ωB97M-V/SMD//B3LYP-D4 gives H3O⁺-mediated Si–N bond hydrolysis in Si(CH3)2(NH2)–NHSiH3 (SiCN cluster model) in aqueous solution (microsolvated by 3 extra waters, 1 mol/L etchant, associative route) (remark: this method missed its lab check) a Gibbs energy of the reactant complex relative to the separated reactants (25 °C) of -26.5 kJ/mol, a Gibbs energy of the first transition state relative to the separated reactants (Si-O forms and 2 H transfers, 25 °C) of 20.5 kJ/mol, a Gibbs energy of the first intermediate relative to the separated reactants (adduct, 25 °C) of 14.1 kJ/mol, a Gibbs energy of the second transition state relative to the separated reactants (H transfer, 25 °C) of 14.2 kJ/mol, a Gibbs energy of the second intermediate relative to the separated reactants (adduct, 25 °C) of -41.4 kJ/mol and a Gibbs energy of the third transition state relative to the separated reactants (Si-N breaks, 25 °C) of -31.2 kJ/mol. LC-ωPBE-D3(BJ)/SMD//B3LYP-D4 predicts that hydrolysis of the Si–O bond in the SiO2 cluster model Si(OH)2F-OSiH3 by H2O in aqueous solution (neat H₂O, associative path, 3 added explicit H₂O) (remark: this method missed its lab check) has a Gibbs energy of the reactant complex relative to the separated reactants (25 °C) of 9.2 kJ/mol, a Gibbs energy of the first transition state relative to the separated reactants (Si-O forms, 25 °C) of 39.2 kJ/mol, a Gibbs energy of the first intermediate relative to the separated reactants (adduct, 25 °C) of 25.8 kJ/mol, a Gibbs energy of the second intermediate relative to the separated reactants (adduct, 25 °C) of 45.8 kJ/mol, a Gibbs energy of the third transition state relative to the separated reactants (H transfer, 25 °C) of 45.9 kJ/mol and a Gibbs energy of the third intermediate relative to the separated reactants (adduct, 25 °C) of 48.5 kJ/mol. r2SCAN-D4/SMD//B3LYP-D4 predicts that the aqueous cleavage of the Si-N bond of SiH2(NH2)-NHSiH3 (a cluster model of hydrogen-rich nitride or polysilazane) by H3PO4 (3 further explicit waters, etchant at 1 mol/L, associative path) (remark: this method missed its lab check) has a Gibbs energy of the reactant complex relative to the separated reactants (25 °C) of -7.9 kJ/mol, a Gibbs energy of the first transition state relative to the separated reactants (Si-O forms, 25 °C) of 4.0 kJ/mol, a Gibbs energy of the first intermediate relative to the separated reactants (adduct, 25 °C) of -38.7 kJ/mol, a Gibbs energy of the second transition state relative to the separated reactants (2 H transfers, 25 °C) of -14.6 kJ/mol, a Gibbs energy of the second intermediate relative to the separated reactants (adduct, 25 °C) of -42.2 kJ/mol and a Gibbs energy of the product complex relative to the separated reactants (25 °C) of -70.8 kJ/mol. ωB97M-V/C-PCM//B3LYP-D4 gives the aqueous cleavage of the Si-Si bond of SiH3-SiH3 (a cluster model of silicon) by HF with HCl (3 extra explicit H2O, [preassociated etchant] = 1 M, direct route, no adduct) (remark: this method missed its lab check) a Gibbs energy of the reactant complex relative to the separated reactants (25 °C) of 37.8 kJ/mol, a Gibbs energy of the transition state relative to the separated reactants (Si-F forms, Si-Si breaks and 2 H transfers, 25 °C) of 121.9 kJ/mol and a Gibbs energy of the product complex relative to the separated reactants (25 °C) of -65.0 kJ/mol.